DFT results

CeRuTl (No. 129)
functional: DFT-r2SCAN
mean atomic volume: 23.5 Å3/atom

Rh2Sb (No. 62)
functional: DFT-PBE
magnetic moment per atom: 0.00 μB/atom

mercury(I) oxide (No. 13)
functional: DFT-HSE06
theoretical energy band gap: 0.00 eV

VCrNi4Be2 (No. 123)
functional: DFT-r2SCAN
maximum magnetic moment on an individual atom: 2.18 μ_B
μ0M: 0.23 T
Fermi-level spin polarization magnitude: 11 %